Calculated properties

According to LAK on r2SCAN geometries, an O atom (bonded to 2 In and 1 Ga at 1.88 to 2.14 Å) in underdense amorphous InGaZnO4 of density 5.24 g/cm³ (pristine, quenched model 6) (remark: such values missed their lab check; a learned potential made the glass; the sign means little, as η is near 1) has a ¹⁷O C_Q of -3.64 MHz.
At the B2GP-PLYP-D3(BJ)//ωB97X-D3(BJ) level, the gas-phase ion-pair formation e⁻ + SnMeCl3 → SnMeCl2⁺ + Cl⁻ + e⁻ (remark: not checked against measurements) shows a 0 K thermochemical threshold energy of 8.00 eV.
According to CCSD(T)//ωB97X-D3(BJ), dissociative electron capture by gaseous TaClBr3 to give TaBr3 + Cl⁻ (remark: not checked against measurements; a ground state's spin is unsure) has a 0 K thermochemical threshold energy of 0.91 eV.
At the HSE06 level, interstitial H in amorphous In-Ga-Zn oxide (In:Ga:Zn = 1:3:6) (mean over 3 sites with 1 In + 1 Zn around the site) (remark: a learned potential made the glass; not checked against measurements; in r2SCAN it would probably ionise first at some sites) shows a smallest activation energy for an elementary H jump between metal cations, charge state -1 of 1.00 eV.